Simulation summary

Y$_{5}$Pd$_{4}$Ge$_{6}$ (yttrium palladium germanide) (Immm) | r2SCAN | smallest germanium–germanium separation d$_{min}$ 2.51 Å | NN Pd–Ge separation 2.54 Å | NN Y–Ge separation 2.87 Å
TiSnF$_{6}$ (titanium tin fluoride) (C2/m) | r2SCAN | NN Ti–F separation 1.88 Å | NN Sn–F separation 2.39 Å
PuPoO$_{4}$ (I4$_{1}$/amd) | r2SCAN | NN Po–O separation 2.35 Å | NN Pu–O separation 2.35 Å
HoPtGe (holmium platinum germanide) (Pnma) | r2SCAN | NN Pt–Ge separation 2.53 Å | NN Ho–Pt separation 2.98 Å
EuHg$_{2}$In intermetallic (Fm$\bar{3}$m) | r2SCAN | NN Eu–Hg separation 3.20 Å | NN Hg–In separation 3.20 Å
potassium metagallate (Pbca) | r2SCAN | NN Ga–O separation 1.84 Å | NN K–O separation 2.62 Å
BaCoO$_{2}$Cl (Cmcm) | r2SCAN+U | NN Co–O separation 1.83 Å | NN Ba–O separation 2.73 Å | NN Ba–Cl separation 3.18 Å
beta-manganese orthogermanate | r2SCAN+U | NN Ge–O separation 1.76 Å | NN Mn–O separation 2.13 Å
LaY$_{4}$Ag intermetallic (P4/mmm) | r2SCAN | NN Y–Ag separation 3.17 Å | smallest yttrium–yttrium separation d$_{min}$ 3.58 Å | NN La–Y separation 3.63 Å
C$_{13}$H$_{17}$ClN$_{4}$O$_{4}$ (P2$_{1}$) | r2SCAN+rVV10 | NN C–Cl separation 1.81 Å
HgNp$_{2}$Br$_{6}$ (mercury neptunium bromide) (P$\bar{3}$1m) | r2SCAN+rVV10 | NN Np–Br separation 2.90 Å | NN Hg–Br separation 3.54 Å
Y4Al2S (C2/m) | r2SCAN | smallest aluminum–aluminum separation d$_{min}$ 2.68 Å | NN Y–S separation 2.70 Å
Y2Ni2Ir (C2/c) | r2SCAN | smallest nickel–nickel separation d$_{min}$ 2.50 Å | NN Ni–Ir separation 2.52 Å | NN Y–Ni separation 2.78 Å
Y$_{4}$RuAl$_{12}$ intermetallic (Im$\bar{3}$m) | r2SCAN | NN Ru–Al separation 2.45 Å | smallest aluminum–aluminum separation d$_{min}$ 2.85 Å | NN Y–Al separation 3.05 Å
Ti6CSe2 (C2/m) | r2SCAN | NN Ti–C separation 2.13 Å | NN Ti–Se separation 2.55 Å
C2H4F2O6Pb2S2 (C2/c) | r2SCAN+rVV10 | NN H–C separation 1.09 Å | NN O–S separation 1.47 Å | NN Pb–O separation 2.47 Å | NN Pb–F separation 2.48 Å
Ag$_{2}$NCl$_{3}$ (C2/m) | r2SCAN+rVV10 | smallest nitrogen–nitrogen separation d$_{min}$ 1.09 Å | NN Ag–Cl separation 2.47 Å
Sr$_{3}$Ag$_{2}$Zn$_{9}$ intermetallic (Immm) | r2SCAN | smallest zinc–zinc separation d$_{min}$ 2.62 Å | NN Ag–Zn separation 2.68 Å | NN Sr–Zn separation 3.15 Å
PdAg intermetallic (P$\bar{6}$m2) | r2SCAN | smallest silver–silver separation d$_{min}$ 2.82 Å | smallest palladium–palladium separation d$_{min}$ 2.82 Å
Ti6AlBi2 (P-62m) | r2SCAN | NN Ti–Al separation 2.55 Å | NN Ti–Bi separation 2.84 Å
CaBi$_{2}$OsO$_{8}$ (calcium bismuth osmium oxide) (P2/m) | r2SCAN | NN Os–O separation 1.81 Å | NN Bi–O separation 2.15 Å | NN Ca–O separation 2.32 Å
HfFe$_{4}$Pt intermetallic (F$\bar{4}$3m) | r2SCAN | smallest iron–iron separation d$_{min}$ 2.43 Å | NN Fe–Pt separation 2.86 Å | NN Hf–Fe separation 2.86 Å
Y4FeAl (C2/m) | r2SCAN | smallest iron–iron separation d$_{min}$ 2.18 Å | NN Y–Fe separation 2.84 Å | NN Y–Al separation 3.12 Å
Cs$_{3}$TlNp$_{2}$O$_{9}$ (cesium thallium neptunium oxide) (P$\bar{3}$m1) | r2SCAN | NN Np–O separation 1.92 Å | NN Tl–O separation 2.74 Å | NN Cs–O separation 3.11 Å